Simulation summary

With PBEsol, we obtain for the monoclinic TiMo8 (010) surface in C2/m (6.6 Å thin film) a density of states within about 0.2 eV of the Fermi energy of 1.038 states/eV per atom.
Calculations on Pb substituting for Al (site 2 of 3) in Al3P2As in Cmc21 (1 in 36) with vdW-DF3-opt1 (remark: doubtful: it includes the strain energy of another functional's geometry) yield a ΔE_sub of 2.44 eV.